DFT results

## monoclinic hafnium dioxide, Rh_{i} center, charge +2, spin 1/2, about Ci symmetry, nucleus: O with 1 Rh at 2.01 Å and 3 Hf at 2.16 to 2.19 Å, 2.01 Å from the atom with the most spin, mean of 2 alike
r²SCAN on HSE06 geometries results
¹⁷O quadrupole coupling constant: -4.70 MHz
atomic spin population (Voronoi partitioning): 0.000 electrons

## bare wurtzite ZnO(10-10) surface, surface Zn atom (bonded to 3 O, and to F of the adsorbate; 1.0 Å below the adsorbate-free surface's top heavy atom; Zn-O 1.86 to 1.96 Å, Zn-adsorbate F 2.01 Å; one of 3 alike) beside the adsorbed product of the step WF5* → WF4* + F* (earlier: WF6 dissociates at its bond to F), 0.75 nm⁻² coverage
r²SCAN ΔSCF on r²SCAN+rVV10 geometries results
remark: its lab check passed, but had no case like this; the product may have lower forms
zinc 2p3/2 core-electron binding energy shift (ΔCEBE) from the same level in the substrate: 0.17 eV
Zn 2p3/2 CLS in the initial-state approximation, relative to the substrate peak: -0.04 eV
ΔBE_final(Zn 2p3/2) vs. substrate peak: 0.21 eV

## a-InZnO (In:Zn = 1:2), O atom (neighbours Zn at 1.92 Å (which has 3 O), Zn at 1.93 Å (4 O), Zn at 1.97 Å (4 O), Zn at 2.13 Å (5 O); 3.31 Å from the defect) at an O vacancy (charge +2; the missing O was bonded to 1 In and 3 Zn; nearest metals Zn at 2.3 Å, In at 2.4 Å, Zn at 2.8 Å, Zn at 2.9 Å and Zn at 3.0 Å)
LAK ΔSCF on r²SCAN geometries results
remark: not checked against measurements; a learned potential made the glass; without the cell's charged background, about 0.2 eV higher per unit of positive charge
O 1s core-level binding energy shift relative to the O average in the defect-free film: 0.49 eV

## bixbyite yttrium(III) oxide, nearest-neighbor Ge_{Y}–Hf_{Y} pair, charge -1, spin 1/2, on the Y site with 6 O at a mean 2.28 Å and the Y site with 6 O at a mean 2.28 Å, about C1 symmetry, nucleus: Y with 6 O at 2.27 to 2.33 Å, 3.3 Å from the atom with the most spin
DD-PBE0 on HSE06 geometries results
atomic spin population (Voronoi partitioning): 0.054 electrons

## the transition state for diffusion of O into the Si/Ti-terminated C54-TiSi2(131) surface, axes a < b < c, the most weakly bound atom of an adsorbed layer of 9.5 O atoms/nm² (7 per cell), with the others left on the surface, between its most stable site up to 2.15 Å deep and that 2.15 to 4.3 Å deep
rev-vdW-DF2 results
magnitude of the largest host-atom displacement from all O in the simulation cell: 1.12 Å
host-lattice strain energy per cell due to all O atoms: 3.72 eV

## zero-bias junction of FE Hf0.5Zr0.5O2(001) (Pca2_1) with O-terminated RuO2(100) on both sides, 8 cation planes thick, ordered alloy, rutile RuO2 strained to fit the film, abrupt single-domain model, polarization counted from cubic fluorite, with 1/2 O added and 1/2 H added for each outermost cation at its top interface, polarized toward the top interface
r²SCAN+rVV10 results
remark: not checked against measurements; sensitive to spin
electric field across the film thickness (negative when opposing the polarisation): 0.8 MV/cm

## pristine NiSi(010) in the Pnma setting with b as the smallest lattice parameter, I atom (bonded to Hf, and to Si of the surface) of intact adsorbed HfI4, 0.89 nm⁻² coverage
r²SCAN on r²SCAN+rVV10 geometries results
remark: the thin slab distorts; the surface is metastable, as it has a lower form; partly dissociated, with a bond stretched by over 18%; at best metastable, as a reacted form is lower
Q_Bader of I (ground state): -0.46 e
Bader charge on I in the core-hole state, including the charge of the hole: -0.01 e
number of electrons gained by the adsorbate on core-hole formation from Bader analysis, which overestimates the charge transfer: 0.69

## a-GaZnO (Ga:Zn = 5:1), O atom (bonded to 3 Ga; 2.67 Å from the defect) at an O vacancy (charge 0; the missing O was bonded to 2 Ga and 1 Zn; nearest metals Ga at 1.6 Å, Ga at 1.7 Å, Zn at 2.6 Å, Ga at 3.0 Å and Ga at 3.3 Å)
LAK on r²SCAN geometries results
remark: such values missed their lab check; a learned potential made the glass
C_Q (e²qQ/h) of ¹⁷O: 4.43 MHz

## (0001) surface of β-Si3N4 with NH2 and NH coverages of 6.0 and 6.0 nm⁻², Hf atom (in a molecule with no bond to the surface; bonded to 2 Cl and 10 C) of intact adsorbed HfCp2Cl2, 0.67 nm⁻² coverage
HSE06 ΔSCF on r²SCAN+rVV10 geometries results
remark: its lab check passed, but had no case like this; its calibration, in a metal, may not carry over; less sure for a transition metal in a compound
Hf 4f7/2 core-level binding energy (CLBE, from the surface's pre-adsorption vacuum level, aligned to one measured peak): 20.93 eV

## initially bare GaAs(110), after adsorbing 6.7 HCl per nm², 1.35 nm² cell
r²SCAN+rVV10 results
remark: a rebuilt layer, which a real surface needn't reach
broken backbonds per supercell: 6

## amorphous In-Zn oxide (In:Zn = 2:1), In atom (bonded to 6 O; 3.71 Å from the defect) at an O vacancy (charge +2; the missing O was bonded to 3 In; nearest metals In at 2.3 Å, In at 2.7 Å, In at 2.8 Å, Zn at 2.9 Å and Zn at 3.0 Å)
LAK on r²SCAN geometries results
remark: such values missed their lab check, which had only other elements; a learned potential made the glass; includes a lasting rearrangement of the glass; the sign means little, as η is near 1
quadrupole coupling constant C_Q of ¹¹⁵In: -136 MHz

## magnesia (Fm-3m, #225), Pd_{Mg} center, charge +1, spin 1/2, about D4h symmetry, nucleus: Mg with 6 O at 2.07 to 2.20 Å, 4.24 Å from the atom with the most spin, mean of 4 alike
DD-PBE0 on HSE06 geometries results
remark: the isotropic part lacks core polarization
A_iso(²⁵Mg): -0.54 MHz
anisotropic ²⁵Mg hyperfine coupling constant b (A∥ = a + 2b): -0.11 MHz

## indium gallium zinc oxide (P2/m, #10), nearest-neighbor Li_{Zn}–N_{O} pair, cation-ordered structure, O site coordinated by 2 Ga + 2 Zn (mean distance 2.03 Å), total magnetic moment 1 μB for q = +1 and 0 μB for q = 0
HSE06 + one-dimensional multiphonon theory results
remark: one charge is never the lowest (negative U); other routes probably dominate; such values missed their lab check badly, and real capture can be far faster
direct nonradiative multiphonon electron capture cross section at T = 300 K, initial charge state +1: 1.6e-15 cm²
direct nonradiative multiphonon electron capture cross section at T = 150 K, initial charge state +1: 3.7e-15 cm²
direct nonradiative multiphonon electron capture cross section at T = 450 K, initial charge state +1: 8.9e-16 cm²
direct multiphonon electron capture coefficient at 300 K for the defect in charge state +1: 3.6e-08 cm³/s
apparent activation energy for thermally activated electron capture, from σn(T) near 300 K, capture at charge +1: -0.03 eV

## α-cristobalite SiO2(101) with 4.9 single silanols per nm², reaction O-Ru(C5H5)(CO)2* + H2O → O-Ru(OH)(CO)2* + CpH (co-reactant's ligand exchange; following O-H* + RuCpEt(CO)2 → O-Ru(C5H5)(CO)2* + C2H6; the grafted Ru is bonded to one O of the surface), 1.63 nm² cell
RPBE//r²SCAN+rVV10 results
remark: r2SCAN+rVV10 missed its lab check on barriers; the path ends above the lowest product, and the step's own rise may be far lower
Ea,overall incl. desorption (largest energy increase from any state to a later one): 1.81 eV

## bare (110)-oriented tungsten surface, surface W atom (bonded to 10 W, and to C of the adsorbate; level with the adsorbate-free surface's top heavy atom) beside the adsorbed product of the step Et* → CH2=CH2* + H* (earlier: Et is adsorbed alone), 0.88 nm⁻² coverage
r²SCAN ΔSCF on r²SCAN+rVV10 geometries results
remark: its lab check passed, but had no case like this; the product may have lower forms
W 4f7/2 core-level binding energy (CLBE, Fermi-level reference, aligned to one measured peak): 31.27 eV
tungsten 4f7/2 core-electron binding energy shift (ΔCEBE) from the same level in the substrate: -0.12 eV
W 4f7/2 CLS in the initial-state approximation, relative to the substrate peak: 0.04 eV
ΔBE_final(W 4f7/2) vs. substrate peak: -0.16 eV

## diamond cubic elemental silicon, nearest-neighbor Bi_{Si}–Bi_{Si} pair, net magnetization 1 μB (q = +1), 0 μB (q = 0)
HSE06 results
remark: one charge is never the lowest (negative U); it has rearranged away from the named sites; the pair isn't bound at some charges; one vibration describes it poorly; such values missed their lab check
S (q = +1, from the q = 0 geometry): 53
effective phonon energy ħΩ in charge state +1, along the +1/0 configuration coordinate: 7 meV
effective phonon energy ħΩ in charge state 0, along the +1/0 configuration coordinate: 8 meV
PL FWHM (0 K, hole capture, initial charge 0): 0.09 eV